Calculated properties

With r²SCAN+rVV10, we obtain for a wurtzite-type Ga0.67Sc0.33N(0001) capacitor with Ti-terminated TiN(111) electrodes at zero bias (8 cation planes across the film, ordered cation sublattice with zigzag chains of the minority species, film's in-plane lattice imposed on NaCl-type TiN, no domain walls) (remark: not checked against measurements; an interface reacted) an out-of-plane zero-field polarization of the structure in the film's middle (counted from the layered hexagonal structure) of 113.9 μC/cm², an electric displacement field in the film's middle of 111.6 μC/cm² and an out-of-plane strain in the film's middle (relative to the bulk at the same in-plane lattice) of 0.4 %.
With transition-state theory on rev-vdW-DF2//r²SCAN+rVV10 (no better than guessing on published processes), we obtain for the initial uptake of bis(cyclopentadienyl)cobalt after the inhibitor (dimethylamino)trimethylsilane (100 Pa; a full layer wherever it stays) on clean Cu(111) surface versus an a-SiO2 surface with 4.1 OH groups per nm² (precursor partial pressure 10 Pa) (remark: this method missed its lab check on sticking probabilities; first steps on ideal surfaces, not a film's selectivity; one patch of a glass that a learned potential made; the slab has a lower form; this approach missed its lab check on selectivity; uptake on Cu(111) may be too high; uptake on SiO2 is rough) a log10 of the uptake rate on Cu(111) over that on SiO2 (150 °C) of 32.2 and a log10 of the uptake rate on Cu(111) over that on SiO2 (250 °C) of 25.8.
With LC-ωPBE-D3(BJ)/SMD//B3LYP-D4, we obtain for the Si-Si oxidation step for SiGe in aqueous H2O2 (cluster model: SiH(GeH3)2-SiH3) (alternative path (not the lowest found) via multi-step oxidation, 3 extra explicit waters, 1 M etchant) (remark: this method missed its lab check) a Gibbs energy barrier at 25 °C (largest rise from the reactants or any minimum reached first) of 154.0 kJ/mol.
With RPBE, we obtain for S replacing Al at the Σ11(113)[1-10] symmetric tilt GB of L1_2-Al3Sc (Γ = 1/1.11 atoms/nm²) (remark: not checked against measurements) a Rice-Wang change in the work of separation per solute atom (negative if embrittling) (solute at its most stable site on either fracture surface) of -1.35 eV.
With DFT-HSE06, we obtain for an interstitial W atom inside a free-standing 2H-WS2 monolayer at −2% biaxial strain (remark: the same atoms are lower as another defect; such sites, shapes and spins missed their lab check) a net spin moment (charge +1) of 1 μB, a net spin moment (charge 0) of 0.0 μB and a net spin moment (charge -1) of 1 μB.
With transition-state theory on ωB97M-V//r²SCAN+rVV10, we obtain for the reaction O-H* + HfCl4 → O-HfCl3* + HCl at a full inhibitor layer of butanethiol (bound by BuSH + OH* → C4H9S* + H2O; 3.3 per nm²), less one molecule per cell, on a-HfO2 with an OH site density of 6.7 sites/nm² (1.19 nm² periodic slab, gas held at 10 Pa) (remark: not checked against measurements; an unconfirmed saddle; one patch of a glass that a learned potential made; with estimated vibrations) a Arrhenius activation energy of the reaction from the adsorbed state (250 °C) of 0.89 eV, a log10 of the rate constant of the reaction from the adsorbed state in s⁻¹ (250 °C) of 4.5, a log10 of the reverse rate constant in s⁻¹ (250 °C) of 8.6 and a log10 of the reaction probability per collision (250 °C) of 0.0.
With r²SCAN with HSE06 band edges, we obtain for substitutional Sb on the Al site in monoclinic Al3YN4 (space group Cm) (ordered alloy, Wyckoff position 2a, coordinated by 4 N at an average distance of 1.96 Å) (remark: a charge may not be stable; such peaks were too low in GaN) an emission peak if radiative (hole capture at charge +1) of 0.69 eV.
Calculations on the Σ3 [1-10] asymmetric tilt grain boundary with boundary planes (552) and (112) in bcc Fe with DFT-PBEsol (remark: not checked against measurements; the boundary has opposed moments; the cleaved cell has opposed moments) yield a work of separation of 4.79 J/m².
With DFT-r2SCAN, we obtain for an In atom (bonded to 6 O at 2.07 to 2.46 Å) in amorphous In-Zn oxide (In:Zn = 1:2) (defect-free, quenched sample 2) (remark: such values missed their lab check, which had only other elements; a learned potential made the glass) a quadrupole coupling C_Q of ¹¹⁵In of -219 MHz and a field-gradient asymmetry η of 0.79.
Calculations on an ordered monolayer of the thiol C11H22S (R-SH → RS* + H*, R = undec-10-enyl, H* on a surface anion) on bare Cu2O(111) (4.84 molecules per nm², 3 per cell) with optB88-vdW on rev-vdW-DF2 geometries (remark: not checked against measurements; a non-stoichiometric surface may be more stable; the molecules pull a cation off the surface, and may etch it) yield a reaction energy per molecule (from the uncoated surface and the gas, negative if favourable) of -2.81 eV.
With rev-vdW-DF2, we obtain for the HCO adsorbate on Ru(0001) (remark: some starts fell apart, so it may be short-lived) a shortest bond from adsorbate C to surface Ru of 2.01 Å, a shortest bond from adsorbate O to surface Ru of 2.13 Å, a C-H bond length within the adsorbate of 1.10 Å and a C-O bond length within the adsorbate of 1.33 Å.
Calculations on the surface reaction Al(CH3)2F_ads → Al(CH3)2_ads + F_ads on single-crystal Mo(321) with harmonic transition-state theory on rev-vdW-DF2 (remark: this method missed its lab check on barriers) yield a log10 of the forward rate constant in s⁻¹ (200 °C) of 11.5, a log10 of the forward rate constant in s⁻¹ (300 °C) of 11.8, a log10 of the forward rate constant in s⁻¹ (400 °C) of 12.0, a log10 of the backward rate constant in s⁻¹ (300 °C, per site at unit coverages) of 8.1 and a log10 of the reaction probability per collision from the gas (300 °C) of 0.0.
With scalar-relativistic r²SCAN, we obtain for an isolated pair of neutral Al and Mn atoms (lowest electronic state found, the interaction energy over the bare nuclei's repulsion) (remark: not checked against measurements) a screening function (1 Å apart) of 0.0130, a screening function (1.1 Å apart) of 0.00899, a screening function (1.2 Å apart) of 0.00630, a screening function (1.3 Å apart) of 0.00438, a screening function (1.4 Å apart) of 0.00304 and a screening function (1.5 Å apart) of 0.00207.
With HSE06 on r²SCAN geometries, we obtain for an O atom (bonded to 2 Ga and 1 Zn at 1.80 to 2.01 Å) in amorphous multicomponent oxide with In, Ga and Zn cations in a mole ratio of 1:3:6 (quenched structure 3, no defects) (remark: such values missed their lab check; a learned potential made the glass; the sign means little, as η is near 1) a quadrupole coupling C_Q of ¹⁷O of 5.69 MHz.
Calculations on N_Si in C54-TiSi2(131) (Si/Ti termination, site depth 4.6 Å) (unit cell with a < b < c, N leaves the site during geometry optimization) with rev-vdW-DF2 (remark: this method missed its lab check on pure metals) yield a substitution energy (N taken from gaseous NH3 minus 3/2 H2, Si returned to solid Si) of 2.54 eV.
With HSE06 ΔSCF on r²SCAN+rVV10 geometries, we obtain for a surface O atom (bonded to Si, and to B of the adsorbate; 0.4 Å below the adsorbate-free surface's top heavy atom) beside the adsorbed product of the step O-H* + BCl3 → O-BCl2* + HCl on SiO2 (amorphous, 4.1 surface OH per nm²) (coverage 0.69 × 10¹⁴ cm⁻²) (remark: its lab check passed, but had no case like this; one small patch, and a learned potential made the glass; the surface is metastable, as it has a lower form; the product may have lower forms) a core-level O 1s binding energy (from the vacuum level of the adsorbate-free surface, calibrated to one measured line) of 538.88 eV and a core-level O 1s binding-energy shift (relative to the substrate's own line) of 0.71 eV.